DFT results

zinc-blende InP (space group F-43m), interstitial Si / r2SCAN+rVV10 (remark: the guest may have taken a host atom's site) / Bader charge of the Si atom (defect charge 0) -0.07 e
zincblende cadmium sulphide (space group F4̄3m, cubic), Si_S defect / DFT-r2SCAN / Bader charge of the Si atom (defect charge +4) 1.68 e / Bader charge of the Si atom (defect charge +2) 1.61 e / Bader charge of the Si atom (defect charge -1) -0.28 e
In3AlAs4 (space group P-43m), Si on Al's site, an ordered alloy / r2SCAN+rVV10 / Bader charge of the Si atom (defect charge +1) 1.16 e
amorphous SiO₂ presenting 1.4 free OH per nm², top Si atom (originally bonded to 4 O) carrying 2 CF3COO (the surface has 2 H on its O atoms), surface unit cell of 1.45 nm² / r2SCAN+rVV10 (remark: another bridge of the slab opens too; one patch of a glass that a learned potential made; the site is in a strained three-membered ring; the surface is metastable, as it has a lower form) / Bader charge of the Si atom 3.34 e / total Bader charge of the ligands -1.70 e / outward displacement of the Si atom 1.20 Å / length of the Si atom's shortest bond to the surface 1.60 Å / number of the Si atom's remaining bonds to the surface 2
c-boron nitride, Si_B defect / DFT-r2SCAN / Bader charge of the Si atom (defect charge +1) 3.24 e
ferroelectric LN (space group R3c, rhombohedral), Siᵢ defect / DFT-r2SCAN / Bader charge of the Si atom (defect charge +2) 2.49 e